{"compound": "ordered Hf0.5Zr0.5O2", "space_group": "Pc, No. 7", "system": "strontium–vacancy complex (SrHf–VO), polar orthorhombic phase, Hf and Zr in alternate (001) planes, charge +1, spin 1/2, on the O site with 2 Hf and 1 Zr at a mean 2.11 Å, about C1 symmetry, nucleus: O with 2 Hf at 2.11 to 2.18 Å, 1 O at 2.20 Å and 1 Zr at 2.21 Å, 2.2 Å from the atom with the most spin", "method": "HSE06", "remark": "this charge is never the stable one", "isotropic ¹⁷O hyperfine coupling a [MHz]": -63.3, "axial ¹⁷O hyperfine coupling b (A∥ = a + 2b) [MHz]": -77.3, "quadrupole coupling eQVzz/h of ¹⁷O [MHz]": -7.39, "field-gradient asymmetry η": 0.09, "net spin on the atom (in its Voronoi cell) [electrons]": 0.482, "net s spin on the atom (in its PAW sphere) [electrons]": 0.011}
{"compound": "Si2N2O layer on the (001) surface of silicon", "system": "N vacancy (charge +1; 4.6 Å into the amorphous Si2N2O from the interface; nearest its centre are N at 1.5 Å, Si at 1.7 Å and Si at 1.9 Å) in a stack", "method": "PBEsol on HSE06 geometries", "remark": "atoms' shifts narrowly missed their lab check; one small model of the interface", "initial-state N 1s binding-energy shift caused by the defect (one atom 1.5 Å from the defect's centre) [eV]": 1.19, "initial-state Si 2p binding-energy shift caused by the defect (one atom 1.7 Å from the defect's centre) [eV]": 0.33, "initial-state Si 2p binding-energy shift caused by the defect (one atom 1.9 Å from the defect's centre, the lower in value of 2 sorts there) [eV]": 0.04, "initial-state Si 2p binding-energy shift caused by the defect (one atom 1.9 Å from the defect's centre, the higher in value of 2 sorts there) [eV]": 0.46, "initial-state N 1s binding-energy shift caused by the defect (one atom 2.7 Å from the defect's centre, the lower in value of 2 sorts there) [eV]": 0.25, "initial-state N 1s binding-energy shift caused by the defect (one atom 2.7 Å from the defect's centre, the higher in value of 2 sorts there) [eV]": 0.74}
{"compound": "4H-SiC(0001), with one OH on each top Si atom", "system": "ordered monolayer of the aminosilane C10H12F5NSi (O-H* + R-SiMe2(NMe2) → O-SiMe2R* + HNMe2, R = pentafluorophenyl), 3.05 molecules per nm², 2 per cell", "method": "rev-vdW-DF2", "remark": "on the hexagonally stacked one of this polytype's two terraces", "mean number of bonds to the surface [per molecule]": 1, "mean bond length from the molecule's Si to the surface's O [Å]": 1.69}
{"compound": "gaseous GeMe3(tBu)", "system": "name: (tert-butyl)trimethylgermane", "method": "G0W0@ωB97X-D3(BJ)//ωB97X-D3(BJ)", "remark": "not checked against measurements", "binding energy of occupied level 12 (counted from the highest, with levels of like energy grouped) [eV]": 22.0, "binding energy of occupied level 13 (counted from the highest, with levels of like energy grouped) [eV]": 22.7, "binding energy of occupied level 14 (counted from the highest, with levels of like energy grouped) [eV]": 25.1}
{"compound": "an N vacancy near the interface of Si3N4 on the polar faces of Al0.25Ga0.75N", "system": "1.2 Å into the amorphous Si3N4 from interface 1, the metal face, (0001), of Al0.25Ga0.75N against Si3N4", "method": "TASK", "remark": "one site in one model; a metastable level in HSE06; the glass itself may hold the carrier; the same calculation in HSE06 missed its lab check", "transition level above valence band of Al0.25Ga0.75N (+3/+2) [eV]": 0.81}
{"compound": "a single Au adatom at a close-packed step of Pt(100)", "method": "transition-state theory on r²SCAN+rVV10", "remark": "this method missed its lab check on barriers; the program warned about an electronic state", "rate per path of hopping along the step's foot (25 °C) [s⁻¹]": 190000, "rate per path of hopping along the step's foot (100 °C) [s⁻¹]": 5.1e+06, "rate per path of hopping along the step's foot (250 °C) [s⁻¹]": 2.2e+08, "rate per path of hopping along the step's foot (400 °C) [s⁻¹]": 1.8e+09}
{"compound": "diamond (C)", "system": "beryllium–magnesium complex (BeC–MgC), charge -1, spin 1/2, about Cs symmetry, nucleus: C with 3 C at 1.49 to 1.50 Å and 1 Mg at 2.01 Å, with the most spin", "method": "r²SCAN on HSE06 geometries", "net spin on the atom (in its Voronoi cell) [electrons]": 0.444}
{"compound": "Mo", "space_group": "Im-3m, No. 229", "system": "interstitial O paired with Ru substituting for Mo, 108-site supercell", "method": "r2SCAN", "Ru-O distance (in the most stable configuration found) [Å]": 4.84}
{"compound": "amorphous In-Ga-Zn-O (In:Ga:Zn = 2:3:1)", "system": "O atom (bonded to 1 In, 1 Ga and 2 Zn; 2.62 Å from the defect) at interstitial H (charge +1; as a hydroxyl; nearest metals Ga at 2.5 Å, In at 2.6 Å, Zn at 2.7 Å, In at 2.8 Å and Ga at 2.8 Å)", "method": "r2SCAN", "remark": "not checked against measurements; a learned potential made the glass; without the cell's charged background, about 0.2 eV higher per unit of positive charge; with the core hole its sign may differ", "initial-state O 1s binding-energy shift (relative to its element's mean in the defect-free film) [eV]": 0.47, "initial-state O 1s binding-energy shift (relative to the same atom without the defect) [eV]": 0.27}
{"compound": "the first intermediate in the aqueous cleavage of the Ge-Ge bond of Ge(GeH3)(OH)2-GeH3 (a cluster model of germanium) by F⁻", "system": "1 further explicit water, etchant at 1 mol/L, associative path; at this point: adduct", "method": "ωB97M-V/SMD//B3LYP-D4", "Ge-Ge Wiberg bond order (bond to the leaving group)": 0.91, "intrinsic atomic orbital charge on the central Ge [e]": 0.99, "intrinsic atomic orbital charge on the leaving Ge [e]": 0.21, "Ge-F Wiberg bond order (new bond)": 0.33}
{"compound": "isolated slab with 6 metal-atom layers built from bulk P21/c ZrO2 in the (001) orientation", "system": "2×1 cell, bare, doped with 1 Y for Zr and 1 interstitial H per 54 Å² cell, dopants in the middle layers", "method": "r²SCAN+rVV10", "remark": "not checked against measurements", "mean effective coordination number of Y": 6.6, "mean bond length of Y [Å]": 2.299, "mean Bader charge of Y [e]": 2.25, "shortest distance from Y to H [Å]": 2.60, "mean change in the bond vectors far from the dopants [Å]": 0.07}
{"compound": "a single Zr adatom at a B step (with a triangular microfacet) of Zr(0001)", "method": "RPBE", "remark": "the program warned about an electronic state; the slab's magnetism may be an artefact", "energy at the step's foot relative to the terrace [eV]": -1.065}
{"compound": "Mg on Ru's site in amorphous Ru50Zr50", "system": "mean over sites", "method": "PBEsol on r²SCAN geometries", "remark": "not checked against measurements; a learned potential made the glass; some hops end in hardly any well; sites were chosen for an easy hop of the host's atom", "barrier to hop into a neighbouring Ru vacancy [eV]": 0.66}
{"compound": "O absorbed interstitially beneath the Ru/Si mixed-terminated RuSi(110) surface (CsCl-type structure)", "system": "the most weakly bound atom of an adsorbed layer of 9.6 O atoms/nm² (7 per cell), with the others left on the surface, most stable site 2.15 to 4.3 Å deep", "method": "rev-vdW-DF2", "remark": "the layer reconstructs the surface, and other reconstructions may be lower; a whole plane shifted sideways, so it may depend on the slab's size", "largest displacement of a host atom (in the cell, from all its O atoms together) [Å]": 1.29, "strain energy of the host lattice (in the cell, from all its O atoms together) [eV]": 5.59}
{"compound": "monoclinic HfO2", "space_group": "P21/c", "system": "Ti on Hf's site next to interstitial Li, charge -1, spin 1, about C1 symmetry, nucleus: Ti with 7 O at 2.09 to 2.38 Å and 1 Li at 2.31 Å, part of the defect and with the most spin", "method": "PBEsol on HSE06 geometries", "remark": "transition-metal guests' couplings missed their lab check; much of the isotropic part may be the PAW potential's error; the orbital term is left out, and may be large", "isotropic ⁴⁷Ti hyperfine coupling a [MHz]": 27.2}
{"compound": "amorphous In-Ga-Zn-O (In:Ga:Zn = 3:1:1)", "system": "O atom (neighbours Ga at 1.98 Å (which has 4 O), In at 2.05 Å (4 O), In at 2.06 Å (5 O), Zn at 2.11 Å (4 O); 1.87 Å from the defect) at an O vacancy (charge +2; the missing O was bonded to 3 In and 1 Zn; nearest metals Zn at 2.1 Å, In at 2.3 Å, In at 2.4 Å, In at 2.6 Å and Ga at 3.8 Å), 1 eV broadening, energy scale calibrated to ZnO's measured peak", "method": "LAK with a full core hole on r²SCAN geometries", "remark": "not checked against measurements; a learned potential made the glass", "peak cross-section of the O K-edge absorption (1st of 2 peaks) [Mb]": 1.02, "peak cross-section of the O K-edge absorption (2nd of 2 peaks) [Mb]": 0.84}